Calculated properties

Calculations on initially bare Cu(110), after adsorbing 11.2 Br per nm² (0.72 nm² cell) with r²SCAN+rVV10 (remark: a rebuilt layer, which a real surface needn't reach; from a provisional projection) yield a bond-averaged Br-Cu ICOHP for added Br atoms with Cu coordination number 2 of -1.89 eV and a mean Br-Cu bond order (ICOBI) for added Br bonded to 2 Cu of 0.29.